DFT results

HSE gives missing oxygen atom in an amorphous InGaZnO4 network quenched at 3 K/ps (simulation cell of 168 atoms, sample ID 5, Fermi level at the conduction band bottom, energies vs. ½O2) (remark: a learned potential made the glass; not checked against measurements) a formation plus migration energy for long-range diffusion, from the lowest-energy site, charge state +2 of 3.75 eV.